{"compound": "bare Ru(0001) surface", "system": "reaction Mo(NtBu)2(NMe2)2 → Mo(NtBu)(NMe2)2* + NtBu* (Mo(NtBu)2(NMe2)2 = bis(tert-butylimido)bis(dimethylamido)molybdenum), in-plane cell area 1.57 nm², pressure of the gas 10 Pa", "method": "transition-state theory on optB88-vdW//r2SCAN+rVV10", "remark": "r2SCAN+rVV10 missed its lab check on sticking probabilities; other bonds change too; with estimated vibrations", "log10 of the rate constant of the reaction from the adsorbed state in s⁻¹ (250 °C)": 11.4}
{"compound": "OH-terminated amorphous SiO2 (4.1 OH nm⁻²)", "system": "reaction O-[C3H9Si]* + Ta(NMe2)5 → O-Ta(NMe2)4* + [C3H9Si]NMe2 (Ta(NMe2)5 = pentakis(dimethylamido)tantalum) at a full inhibitor layer of (dimethylamino)trimethylsilane (bound by SiMe3(NMe2) + H* → SiC3H9* + C2H7N; 2.8 per nm²), less one molecule per cell,, in-plane cell area 1.45 nm², pressure of the gas 10 Pa", "method": "transition-state theory on rev-vdW-DF2//r2SCAN+rVV10", "remark": "not checked against measurements; a higher saddle may lie on the way; one patch of a glass that a learned potential made; the slab has a lower form; with estimated vibrations", "log10 of the rate constant of the reaction from the adsorbed state in s⁻¹ (250 °C)": -18.6}
{"compound": "amorphous Si3N4 film surface with NH2 and NH site densities of 4.3 and 4.3 nm⁻², respectively", "system": "reaction N-[C3H7Cl2Si]* + Hf(NMe2)4 → N-Hf(NMe2)3* + [C3H7Cl2Si]NMe2 (Hf(NMe2)4 = tetrakis(dimethylamido)hafnium) at a full inhibitor layer of trichloro(propyl)silane (bound by Si(nPr)Cl3 + H* → SiC3H7Cl2* + HCl; 2.6 per nm²), less one molecule per cell,, in-plane cell area 1.16 nm², pressure of the gas 10 Pa", "method": "transition-state theory on rev-vdW-DF2//r2SCAN+rVV10", "remark": "not checked against measurements; a higher saddle may lie on the way; from a constrained structure, not a true saddle; its edge-sharing tetrahedra may be unusually reactive; one patch of a glass that a learned potential made; the slab has a lower form; with estimated vibrations", "log10 of the rate constant of the reaction from the adsorbed state in s⁻¹ (250 °C)": -20.2}
{"compound": "OH-terminated amorphous HfO2 (6.7 OH nm⁻²)", "system": "reaction O-H* + HfCl4 → O-HfCl3* + HCl at a full inhibitor layer of butylphosphonic acid (bound by BuPO3H2 + OH* → PC4H10O3* + H2O; 3.3 per nm²), in-plane cell area 1.19 nm², pressure of the gas 10 Pa", "method": "transition-state theory on HSE06-D3(BJ)//r2SCAN+rVV10", "remark": "not checked against measurements; one patch of a glass that a learned potential made; the top may be a constrained point on the way into the layer; with estimated vibrations", "log10 of the rate constant of the reaction from the adsorbed state in s⁻¹ (250 °C)": 4.1}
{"compound": "OH-terminated amorphous Al2O3 (7.2 OH nm⁻²)", "system": "reaction O-H* + AlMe2(OiPr) → O-AlMe2* + iPrOH (AlMe2(OiPr) = isopropoxodimethylaluminium) at a full inhibitor layer of aniline (bound by aniline + OH* → C6H6N* + H2O; 4.5 per nm²), in-plane cell area 1.11 nm², pressure of the gas 10 Pa", "method": "transition-state theory on rev-vdW-DF2//r2SCAN+rVV10", "remark": "not checked against measurements; a higher saddle may lie on the way; one patch of a glass that a learned potential made; the slab has a lower form; with estimated vibrations", "log10 of the rate constant of the reaction from the adsorbed state in s⁻¹ (250 °C)": -19.0}
{"compound": "TiN(100) (clean surface)", "system": "reaction ethanedithiol → C2H5S2* + H* (by S-H scission, with the H going to the surface's N; ethanedithiol = 1,2-ethanedithiol), in-plane cell area 1.16 nm², pressure of the gas 10 Pa", "method": "transition-state theory on rev-vdW-DF2//r2SCAN+rVV10", "remark": "this method missed its lab check on sticking probabilities; its electronic state is in doubt", "log10 of the rate constant of the reaction from the adsorbed state in s⁻¹ (250 °C)": 11.4}
{"compound": "bare W(110) surface", "system": "reaction HfCp(NMe2)3 → Hf(C5H5)(NMe2)2* + NMe2* (HfCp(NMe2)3 = (cyclopentadienyl)tris(dimethylamido)hafnium) at a full inhibitor layer of pyridine (bound by pyridine → C5H4N* + ½ H2; 4.7 per nm²), less one molecule per cell,, in-plane cell area 1.48 nm², pressure of the gas 10 Pa", "method": "transition-state theory on optB88-vdW//r2SCAN+rVV10", "remark": "not checked against measurements; a structure isn't fully relaxed; from a constrained structure, not a true saddle; the inhibitors move aside, over an unknown barrier; with estimated vibrations", "log10 of the rate constant of the reaction from the adsorbed state in s⁻¹ (250 °C)": -24.2}